Computed values

Task: estimate the r²SCAN result for MgCd5Se2Te4 (P3m1, No. 156).
Answer: lattice constant a 4.528 Å and lattice constant c 22.18 Å

Task: estimate the r²SCAN result for Ge3Si2 (Imm2).
Answer: lattice constant a 3.939 Å, lattice constant b 3.941 Å and lattice constant c 27.86 Å

Task: estimate the rVV10 result for Lu substituting for In (6-fold site) in In3Se4 (R-3m) (1 in 12).
Answer: lattice constant a 4.115 Å, lattice constant c 38.31 Å, mean distance from the doped site to its 6 nearest neighbours 2.857 Å and change in volume per atom 1.125 %

Task: estimate the r²SCAN result for Sc3Fe2Cu (P4/mmm).
Answer: lattice constant a 3.160 Å, lattice constant c 9.406 Å, density 5.482 g/cm³, mean distance to the nearest neighbour 2.684 Å and mean distance from Sc to its 13 nearest neighbours 2.879 Å

Q: What does GGA-PBEsol give for cerium substituting for titanium in NiAs-type TiS (1 of 18 replaced)?
A: The lattice constant a is 3.247 Å, the lattice constant c is 6.463 Å, the mean distance from the doped site to its 6 nearest neighbours is 2.619 Å and the change in volume per atom is 3.438 %.

Q: What does r²SCAN give for MnPtNi4 (P2/m, No. 10)?
A: The lattice constant a is 3.643 Å, the lattice constant b is 3.661 Å, the lattice constant c is 5.660 Å, the density is 11.26 g/cm³, the mean distance to the nearest neighbour is 2.492 Å and the mean distance from Mn to its 12 nearest neighbours is 2.599 Å.

Q: What does r²SCAN give for Y2Pd3CuGa4 (P-4m2, No. 115)?
A: The lattice constant a is 4.115 Å and the lattice constant c is 10.65 Å.

Q: What does r²SCAN give for Sr7In3O2 (P2/m, No. 10)?
A: The lattice constant a is 5.116 Å, the lattice constant b is 5.268 Å and the lattice constant c is 12.98 Å.